{"formula": "BaNi2Ge2O8", "sg": "P-3", "xc": "r2SCAN", "maximum atom-resolved spin moment [Bohr magnetons]": 1.980}
{"formula": "TiMn2Pt", "sg": "P4/mmm", "case": "spins parallel", "xc": "LDA", "maximum atom-resolved spin moment [Bohr magnetons]": 1.821}